Compound  Symmetry  Theory  Average DOS within approximately ±0.2 eV of the Fermi level [states/eV per atom]
Ta3Ga  Pm-3n, no. 223  GGA-PBEsol  1.405